First-principles data

[r2SCAN] CrSbTe in P2₁3, no. 198: mean phonon frequency (Cr) = 202 cm-1, mean phonon frequency (Sb) = 119 cm-1, mean phonon frequency (Te) = 117 cm-1
[r²SCAN+rVV10] RhSeF in P3m1: mean phonon frequency (Rh) = 198 cm-1, mean phonon frequency (Se) = 208 cm-1, mean phonon frequency (F) = 241 cm-1
[r2SCAN] La₅Ge₂C₂ in Pbam, no. 55: mean phonon frequency (La) = 98 cm-1, mean phonon frequency (Ge) = 125 cm-1, mean phonon frequency (C) = 500 cm-1
[r2SCAN] BaAl2SiS6 in P1: mean phonon frequency (Ba) = 56 cm-1, mean phonon frequency (Al) = 336 cm-1, mean phonon frequency (Si) = 399 cm-1, mean phonon frequency (S) = 252 cm-1
[r2SCAN] RbPdF₃ in Pm3̄m, no. 221: mean phonon frequency (Rb) = 77 cm-1, mean phonon frequency (Pd) = 178 cm-1, mean phonon frequency (F) = 233 cm-1
[r²SCAN+rVV10] MgHg₂Se₂S in Cmc2₁, no. 36: mean phonon frequency (Mg) = 251 cm-1, mean phonon frequency (Hg) = 57 cm-1, mean phonon frequency (Se) = 144 cm-1, mean phonon frequency (S) = 235 cm-1
[r2SCAN] Ag₆RhF₁₂ in R3̄, no. 148: mean phonon frequency = 200 cm-1, Debye temperature of the mean phonon frequency = 384 K, widest phonon gap = 79 cm-1, zero point energy = 37.2 meV/atom, isochoric specific heat at 298 K = 0.438 J/(g K)
[r2SCAN] NaScSi2O6 in C2/c: mean phonon frequency (Na) = 183 cm-1, mean phonon frequency (Sc) = 302 cm-1, mean phonon frequency (Si) = 588 cm-1, mean phonon frequency (O) = 506 cm-1